Computed values

CaV2O6 (calcium metavanadate) in C2/m was studied in r2SCAN, where its formation energy equals -2.8 eV per atom. Experiment gives it a formation enthalpy of -2329.3 kJ/mol (single crystal, 298 K). Within r2SCAN, Cs2Ca2W3O12 in P213 is found to have a formation energy of -2.7 eV per atom.